## NaYSe$_2$ (space group R$\bar{3}$m, rhombohedral)
r2SCAN results
clamped-ion dielectric permittivity ε(∞): 5.41

## KNa$_2$Al$_3$F$_{12}$ (space group C2, monoclinic)
r2SCAN results
clamped-ion dielectric permittivity ε(∞): 1.74
lowest optical phonon frequency: 50 cm^-1
top of the phonon spectrum at Γ with the LO–TO correction applied: 793 cm^-1
dielectric factor 1/ε∞ − 1/ε0 in the Fröhlich coupling: 0.366